one H substituting for O in amorphous In-Ga-Zn oxide (In:Ga:Zn = 10:1:1), averaged over 4 sites, each with 4 In neighbours by HSE (remark: a learned potential made the glass; not checked against measurements; in r2SCAN it would probably ionise first at some sites) -> min. hopping barrier (single hop), H moving among metals, charge state +1 1.29 eV
doubly H-occupied O vacancy in amorphous indium gallium zinc oxide (In:Ga:Zn = 3:1:2), average over sites by HSE06 (relaxed in HSE06) (remark: a learned potential made the glass; not checked against measurements; in r2SCAN it would probably ionise first at some sites; a larger cell would probably lower r2SCAN's barrier at most sites) -> minimum single-hop activation energy for 2 M–H → H2 (q = 0) 1.15 eV
V_O in a-Ga-Zn-O (Ga:Zn = 1:2), average over 9 sites, each O site surrounded by 1 Ga + 2 Zn by HSE (remark: a learned potential made the glass; not checked against measurements) -> minimum single-hop barrier for vacancy migration, q = +2 0.86 eV
interstitial H in a non-crystalline In-Ga-Zn mixed oxide (In:Ga:Zn = 2:2:1 by moles of metal), average over sites by HISS (remark: a learned potential made the glass; not checked against measurements; only 11 of 32 sites gave a value; in r2SCAN it would probably ionise first at some sites; a larger cell would probably lower r2SCAN's barrier at most sites) -> minimum barrier for a single hop converting M–H to hydroxyl, q = -1 1.44 eV
interstitial H in amorphous Ga-Zn-O with an Ga/Zn atomic ratio of 2/1, site-averaged (12 sites) with 1 Ga + 1 Zn in the surrounding shell by HSE (remark: a learned potential made the glass; not checked against measurements; in r2SCAN it would probably ionise first at some sites) -> min. hopping barrier (single hop), H moving among metals, charge state -1 0.81 eV
V_O defect in amorphous In-Ga-Zn oxide, In/Ga/Zn = 5/1/3, average over sites by DD-PBE0 (remark: a learned potential made the glass; not checked against measurements) -> minimum single-hop barrier for vacancy migration, q = +2 0.66 eV
an O vacancy in amorphous In-Ga-Zn oxide (In:Ga:Zn = 3:2:1), mean over 5 sites with 1 In + 2 Ga around the O site by HSE (remark: a learned potential made the glass; not checked against measurements) -> minimum single-hop barrier for vacancy migration, q = +2 0.88 eV
interstitial H2 molecule in amorphous In-Ga-Zn oxide (In:Ga:Zn = 5:1:6), averaged over sites lining the voids by DD-PBE0 (remark: a learned potential made the glass; not checked against measurements) -> lowest reaction barrier for forming a metal–hydrogen bond and a hydroxyl from H2 in a single step at charge 0 0.44 eV, lowest Em (single H2 hop, q = 0) 1.06 eV
interstitial H in amorphous In-Ga-O with an In/Ga atomic ratio of 1/2, average over sites by DD-PBE0 (remark: a learned potential made the glass; not checked against measurements) -> lowest single-hop barrier, charge +1, proton hopping to another O 0.78 eV
one H sitting in an O vacancy of amorphous Ga-Zn oxide having Ga:Zn = 1:5, average over sites by HSE06 (relaxed in HSE06) (remark: a learned potential made the glass; not checked against measurements) -> minimum barrier for a single hop converting M–H to hydroxyl, q = +1 1.36 eV, min. hopping barrier (single hop), H moving among metals, charge state +1 1.51 eV
one H sitting in an O vacancy of amorphous In-Ga oxide having In:Ga = 1:5, average over sites by r²SCAN (remark: a learned potential made the glass; not checked against measurements) -> min. hopping barrier (single hop), H moving among metals, charge state +1 1.43 eV, minimum barrier for a single hop converting M–H to hydroxyl, q = +1 1.28 eV
one H sitting in an O vacancy of amorphous In-Zn oxide having In:Zn = 5:1, average over sites by r²SCAN (remark: a learned potential made the glass; not checked against measurements; in r2SCAN it would probably ionise first at some sites) -> minimum barrier for a single hop converting M–H to hydroxyl, q = +1 1.09 eV
doubly H-occupied O vacancy in amorphous indium gallium zinc oxide (In:Ga:Zn = 4:2:3), average over sites by HSE06 (relaxed in HSE06) (remark: a learned potential made the glass; not checked against measurements; in r2SCAN it would probably ionise first at some sites; a larger cell would probably lower r2SCAN's barrier at some sites) -> smallest single-jump barrier from two H on metal atoms to one on a metal and one in an OH group in the 0 charge state 1.00 eV
one H substituting for O in amorphous In-Ga-Zn oxide (In:Ga:Zn = 1:3:2), average over sites by HSE06 (relaxed in HSE06) (remark: a learned potential made the glass; not checked against measurements) -> minimum barrier for a single hop converting M–H to hydroxyl, q = +1 1.27 eV, min. hopping barrier (single hop), H moving among metals, charge state +1 1.72 eV
doubly H-occupied O vacancy in amorphous indium gallium zinc oxide (In:Ga:Zn = 3:1:1), average over sites by DD-PBE0 (remark: a learned potential made the glass; not checked against measurements) -> min. hopping barrier (single hop), H moving among metals, charge state 0 0.62 eV, smallest single-jump barrier from two H on metal atoms to one on a metal and one in an OH group in the 0 charge state 1.35 eV
interstitial H in amorphous In-Zn oxide (In:Zn = 2:1), mean over 4 sites with 2 In around the hydroxyl's O by HSE (remark: a learned potential made the glass; not checked against measurements) -> lowest single-hop barrier, charge +1, proton hopping to another O 0.91 eV
an O vacancy in amorphous In-Zn oxide (In:Zn = 1:5), mean over sites by DD-PBE0 (remark: a learned potential made the glass; not checked against measurements) -> minimum single-hop barrier for vacancy migration, q = +2 0.65 eV
interstitial H in amorphous In-Ga-O with an In/Ga atomic ratio of 2/1, averaged over 5 sites, each with 2 In neighbours by HSE (remark: a learned potential made the glass; not checked against measurements; in r2SCAN it would probably ionise first at some sites; a larger cell would probably lower r2SCAN's barrier at most sites) -> minimum barrier for a single hop converting M–H to hydroxyl, q = -1 1.24 eV
an interstitial H2 molecule in amorphous Ga-Zn oxide (Ga:Zn = 5:1), mean over sites beside voids by DD-PBE0 (remark: a learned potential made the glass; not checked against measurements) -> lowest reaction barrier for forming a metal–hydrogen bond and a hydroxyl from H2 in a single step at charge 0 0.89 eV, lowest Em (single H2 hop, q = 0) 0.89 eV
interstitial H in a non-crystalline In-Ga-Zn mixed oxide (In:Ga:Zn = 1:1:2 by moles of metal), site-averaged (3 sites) with 1 In + 1 Ga in the surrounding shell by HSE (remark: a learned potential made the glass; not checked against measurements; in r2SCAN it would probably ionise first at some sites) -> min. hopping barrier (single hop), H moving among metals, charge state -1 0.62 eV
interstitial H in amorphous In-Ga-Zn oxide (In:Ga:Zn = 2:1:2), mean over sites by r²SCAN (remark: a learned potential made the glass; not checked against measurements; in r2SCAN it would probably ionise first at some sites) -> min. hopping barrier (single hop), H moving among metals, charge state -1 0.86 eV
an O vacancy holding two H in amorphous In-Ga-Zn oxide (In:Ga:Zn = 1:2:1), mean over sites by HISS (remark: a learned potential made the glass; not checked against measurements) -> smallest single-jump barrier from two H on metal atoms to one on a metal and one in an OH group in the 0 charge state 1.35 eV, min. hopping barrier (single hop), H moving among metals, charge state 0 0.73 eV
one H sitting in an O vacancy of amorphous In-Zn oxide having In:Zn = 1:1, average over sites by HISS (remark: a learned potential made the glass; not checked against measurements; in r2SCAN it would probably ionise first at some sites) -> minimum barrier for a single hop converting M–H to hydroxyl, q = +1 1.44 eV
oxygen vacancy containing two hydrogen atoms, low-density amorphous InGaZnO4, 5.24 g/cc, average over sites by HSE06 (relaxed in HSE06) (remark: a learned potential made the glass; not checked against measurements) -> min. hopping barrier (single hop), H moving among metals, charge state 0 0.77 eV, smallest single-jump barrier from two H on metal atoms to one on a metal and one in an OH group in the 0 charge state 1.68 eV, minimum single-hop activation energy for 2 M–H → H2 (q = 0) 1.40 eV
one H sitting in an O vacancy of amorphous Ga-Zn oxide having Ga:Zn = 1:1, site-averaged (5 sites) with 1 Ga + 3 Zn in the surrounding shell by HSE (remark: a learned potential made the glass; not checked against measurements) -> minimum barrier for a single hop converting M–H to hydroxyl, q = +1 1.48 eV, min. hopping barrier (single hop), H moving among metals, charge state +1 1.34 eV
interstitial H in amorphous In-Ga-O with an In/Ga atomic ratio of 3/1, average over sites by DD-PBE0 (remark: a learned potential made the glass; not checked against measurements; in r2SCAN it would probably ionise first at some sites) -> min. hopping barrier (single hop), H moving among metals, charge state -1 0.76 eV
V_O defect in amorphous In-Ga-Zn oxide, In/Ga/Zn = 2/1/1, average over sites by HISS (remark: a learned potential made the glass; not checked against measurements) -> minimum single-hop barrier for vacancy migration, q = +2 0.69 eV
doubly H-occupied O vacancy in amorphous indium gallium zinc oxide (In:Ga:Zn = 2:3:1), average over sites by HISS (remark: a learned potential made the glass; not checked against measurements; in r2SCAN it would probably ionise first at some sites; a larger cell would probably lower r2SCAN's barrier at some sites) -> minimum single-hop activation energy for 2 M–H → H2 (q = 0) 1.71 eV
an O vacancy holding two H in amorphous In-Zn oxide (In:Zn = 1:3), mean over sites by HSE06 (relaxed in HSE06) (remark: a learned potential made the glass; not checked against measurements; in r2SCAN it would probably ionise first at some sites; a larger cell would probably lower r2SCAN's barrier at some sites) -> smallest single-jump barrier from two H on metal atoms to one on a metal and one in an OH group in the 0 charge state 1.29 eV
interstitial H in amorphous In-Ga-Zn oxide (In:Ga:Zn = 4:1:1), mean over sites by r²SCAN (remark: a learned potential made the glass; not checked against measurements) -> lowest single-hop barrier, charge +1, proton hopping to another O 0.55 eV
interstitial H in amorphous In-Zn-O with an In/Zn atomic ratio of 1/2, averaged over 9 sites with the hydroxyl O coordinated by 1 In and 2 Zn by HSE (remark: a learned potential made the glass; not checked against measurements) -> lowest single-hop barrier, charge +1, proton hopping to another O 0.74 eV
interstitial H in a non-crystalline In-Ga-Zn mixed oxide (In:Ga:Zn = 2:1:3 by moles of metal), average over sites by DD-PBE0 (remark: a learned potential made the glass; not checked against measurements) -> lowest single-hop barrier, charge +1, proton hopping to another O 0.56 eV